{"compound": "(10-10) trigonal N2NbTa surface", "space_group": "P-3m1, #164", "system": "film thickness 7.5 Å", "method": "WC", "vacuum work function [eV]": 4.03}
{"compound": "(010) orthorhombic GeSc2Se2Te2 surface", "space_group": "Imm2, #44", "system": "film thickness 8.7 Å", "method": "PW91", "remark": "doubtful: it includes the strain energy of another functional's geometry", "surface energy σ [J m-2]": 0.25}